As measured, RbN3 (tetragonal, I4/mcm) has a density of 2.79 g/cm³ (298 K). At the r²SCAN level, RbN3 (P4/mmm) shows a lattice constant a of 3.739 Å, a lattice constant c of 5.572 Å, a density of 2.717 g/cm³, a mean distance to the nearest neighbour of 1.660 Å, a shortest distance from Rb to its first shell of neighbours of 3.093 Å and a longest distance from Rb to its first shell of neighbours of 3.093 Å.